DFT results

optB88-vdW gives Xe (Fm-3m) (at 4 GPa) a volume of 42 Å3/atom.

DFT-r2SCAN gives Bi2O3 (P-421c) (-0.5% biaxial strain in the (001) plane) an E$_{strained}$ − E$_{unstrained}$ of 0.406 meV per atom and a mean biaxial stress (tension positive) of -0.437 GPa.